Calculated properties

Formula, Symmetry, Functional, Result
CaSn2O5, "P-1, #2", DFT (r2SCAN), mean on-site force constant Φ_ii of Ca 160 N/m; mean on-site force constant Φ_ii of Sn 409 N/m; mean on-site force constant Φ_ii of O 209 N/m
zinc blende BePo, "F-43m, #216", DFT (r2SCAN), mean on-site force constant Φ_ii of Be 91 N/m; mean on-site force constant Φ_ii of Po 127 N/m
RbSm3F10, "Fm-3m, #225", DFT (r2SCAN), mean on-site force constant Φ_ii of Rb 33 N/m; mean on-site force constant Φ_ii of Sm 279 N/m; mean on-site force constant Φ_ii of F 97 N/m
LiGaBr3, "P21/m, #11", r2SCAN+rVV10, mean on-site force constant Φ_ii of Li 17 N/m; mean on-site force constant Φ_ii of Ga 171 N/m; mean on-site force constant Φ_ii of Br 67 N/m
K2MoO2S2, C2/c, r2SCAN+rVV10, mean on-site force constant Φ_ii of K 35 N/m; mean on-site force constant Φ_ii of Mo 748 N/m; mean on-site force constant Φ_ii of O 249 N/m; mean on-site force constant Φ_ii of S 137 N/m
HI, "C2/c, #15", r2SCAN+rVV10, mean on-site force constant Φ_ii of H 85 N/m; mean on-site force constant Φ_ii of I 104 N/m
RbVO3, "Pbcm, #57", DFT (r2SCAN), mean on-site force constant Φ_ii of Rb 36 N/m; mean on-site force constant Φ_ii of V 799 N/m; mean on-site force constant Φ_ii of O 253 N/m
orthorhombic Ru2Si3, -, DFT (r2SCAN), mean on-site force constant Φ_ii of Ru 335 N/m; mean on-site force constant Φ_ii of Si 189 N/m
CsHoZnTe3, "Cmcm, #63", r2SCAN+rVV10, mean on-site force constant Φ_ii of Cs 26 N/m; mean on-site force constant Φ_ii of Ho 98 N/m; mean on-site force constant Φ_ii of Zn 74 N/m; mean on-site force constant Φ_ii of Te 88 N/m
AlB2-type ZrB2, P6/mmm, DFT (r2SCAN), mean on-site force constant Φ_ii of Zr 319 N/m; mean on-site force constant Φ_ii of B 245 N/m
Rb2PtH4, "P42/mnm, #136", DFT (r2SCAN), mean on-site force constant Φ_ii of Rb 29 N/m; mean on-site force constant Φ_ii of Pt 346 N/m; mean on-site force constant Φ_ii of H 90 N/m
Rb2KCrF6, "I4/m, #87", r2SCAN+U, mean on-site force constant Φ_ii of Rb 35 N/m; mean on-site force constant Φ_ii of K 64 N/m; mean on-site force constant Φ_ii of Cr 470 N/m; mean on-site force constant Φ_ii of F 105 N/m
scheelite-type NaIO4, -, DFT (r2SCAN), mean on-site force constant Φ_ii of Na 30 N/m; mean on-site force constant Φ_ii of I 958 N/m; mean on-site force constant Φ_ii of O 237 N/m
Sc3NiSi3, "C2/m, #12", DFT (r2SCAN), mean on-site force constant Φ_ii of Sc 130 N/m; mean on-site force constant Φ_ii of Ni 123 N/m; mean on-site force constant Φ_ii of Si 157 N/m
HfCuGe2, "P4/nmm, #129", DFT (r2SCAN), mean on-site force constant Φ_ii of Hf 162 N/m; mean on-site force constant Φ_ii of Cu 103 N/m; mean on-site force constant Φ_ii of Ge 138 N/m
La5Ge2C2, "Pbam, #55", DFT (r2SCAN), mean on-site force constant Φ_ii of La 95 N/m; mean on-site force constant Φ_ii of Ge 72 N/m; mean on-site force constant Φ_ii of C 260 N/m
Cu2InGaS4, "I-4, #82", DFT (r2SCAN), mean on-site force constant Φ_ii of Cu 59 N/m; mean on-site force constant Φ_ii of In 159 N/m; mean on-site force constant Φ_ii of Ga 171 N/m; mean on-site force constant Φ_ii of S 154 N/m
tetragonal KN3, "I4/mcm, #140", DFT (r2SCAN), mean on-site force constant Φ_ii of K 36 N/m; mean on-site force constant Φ_ii of N 680 N/m
AgCuFe2O4, "P-6m2, #187", r2SCAN+U, mean on-site force constant Φ_ii of Ag 135 N/m; mean on-site force constant Φ_ii of Cu 170 N/m; mean on-site force constant Φ_ii of Fe 225 N/m; mean on-site force constant Φ_ii of O 204 N/m
C4H8CuF2N2O2, "P21/c, #14", r2SCAN+rVV10, mean on-site force constant Φ_ii of N 611 N/m; mean on-site force constant Φ_ii of H 236 N/m; mean on-site force constant Φ_ii of Cu 225 N/m; mean on-site force constant Φ_ii of C 815 N/m; mean on-site force constant Φ_ii of O 556 N/m; mean on-site force constant Φ_ii of F 86 N/m
Na2BaTiO4, "I-42m, #121", DFT (r2SCAN), mean on-site force constant Φ_ii of Na 80 N/m; mean on-site force constant Φ_ii of Ba 85 N/m; mean on-site force constant Φ_ii of Ti 572 N/m; mean on-site force constant Φ_ii of O 178 N/m
In3(PO4)2, I-43d, DFT (r2SCAN), mean on-site force constant Φ_ii of In 187 N/m; mean on-site force constant Φ_ii of P 977 N/m; mean on-site force constant Φ_ii of O 325 N/m
AgZnF6, "P-31c, #163", DFT (r2SCAN), mean on-site force constant Φ_ii of Ag 533 N/m; mean on-site force constant Φ_ii of Zn 185 N/m; mean on-site force constant Φ_ii of F 108 N/m
MgPd2Sn, "Fm-3m, #225", DFT (r2SCAN), mean on-site force constant Φ_ii of Mg 81 N/m; mean on-site force constant Φ_ii of Pd 59 N/m; mean on-site force constant Φ_ii of Sn 126 N/m